- bulk NiCl2 crystal (R-3m), etch reaction NiCl2(s) + 2 NMe3(g) → NiCl2(NMe3)2(g): rev-vdW-DF2//r2SCAN+rVV10 (remark: only r2SCAN+rVV10 has a lab check's verdict) net reaction energy per atom removed -0.11 eV
- the reaction AlCpCl* → AlCl* + (Cp)* on Al/Ir-terminated IrAl(110): RPBE//rev-vdW-DF2 (remark: this method puts whole depositions too far uphill) reaction energy for separately adsorbed reactants and products 0.05 eV
- zincblende gallium arsenide, Mo_Ga center: DD-RSH-CAM nearest-neighbor Mo-As distance (charge state +1) 2.46 Å, off-center displacement of Mo (charge state +1) 0.11 Å, nearest-neighbor Mo-As distance (charge state 0) 2.47 Å, off-center displacement of Mo (charge state 0) 0.07 Å, nearest-neighbor Mo-As distance (charge state -1) 2.40 Å, off-center displacement of Mo (charge state -1) 0.01 Å
- AlMeCl2 adsorbed on bare Rh(111), intact molecule, surface coverage 1.01 nm^-2: r2SCAN+rVV10 sum of the net atomic Bader charges over the adsorbate 0.47 e, Δφ upon adsorption 0.17 eV
- reaction Me-amd* + O* → CH3NC(CH2)NCH3* + OH* on Ru(10-11), Me-amd: N,N'-dimethylacetamidinate: rev-vdW-DF2 (remark: not checked against measurements) reaction energy for separately adsorbed reactants and products 0.41 eV
- NbAs (niobium arsenide) (I41md, #109), free-standing wire, 0.96 nm across and running along [110],, 20-atom Nb10As10 repeat unit: RPBE on rescaled r2SCAN geometries (remark: not checked against measurements; partly reconstructed from the ideal cut) excess energy with respect to bulk at 0 K 0.697 eV per atom, excess energy normalized by the nominal surface area at 0 K 1.49 J m⁻²
- SiO2 in non-crystalline form, reaction Si-O + H2S → Si-SH + H-O of one molecule with one Si-O bond, final state, one representative site with initial d(Si–O) = 1.62 Å and ∠Si–O–Si = 142°, attacked Si neighbors 4 O, leaving O neighbors 2 Si: r2SCAN+rVV10 (remark: a learned potential made the glass) Si(attacked)–O(leaving) distance 2.54 Å, r(Si_attacked–S_molecule) 2.14 Å, S(molecule)–H(transferred) distance 3.34 Å, O···H distance (leaving atom to transferred atom) 0.97 Å
- bare molybdenum(110), reaction MoOCl4 → MoOCl3* + Cl* at a full inhibitor layer of trimethoxy(propyl)silane (bound by Si(nPr)(OMe)3 → SiC5H13O2* + CH2O* + ½ H2; 2.0 per nm²), 1.54 nm² supercell, gas pressure 10 Pa: transition-state theory on rev-vdW-DF2//r2SCAN+rVV10 (remark: not checked against measurements; an unconfirmed saddle; the inhibitors move aside, over an unknown barrier; with estimated vibrations) Arrhenius activation energy at 400 °C, relative to the adsorbed state 0.20 eV, log10 of the forward rate constant from the adsorbed state (s⁻¹) at 400 °C 11.7, decadic logarithm of the reverse reaction rate constant, k in s⁻¹, at 400 °C 12.1, log10 of the one-way (forward) rate per site in s⁻¹ at 400 °C, with no reverse reaction 4.1